According to HSE06 hybrid DFT, F_O in low-density a-InGaZnO4 (4.75 g/cm³) (O site, original bond lengths 1.82 Å (Ga), 2.06 Å (In), 2.11 Å (In)) (remark: a learned potential made the glass; not checked against measurements; one site in one model) has a reaction energy of filling the O vacancy (negative if favourable) (from ½F2, charge 0 when empty and +1 when filled, Fermi level at the conduction band minimum) of -3.88 eV and a reaction energy of filling the O vacancy (negative if favourable) (from ½F2, charge +2 when empty and +1 when filled, Fermi level at the conduction band minimum) of -4.43 eV.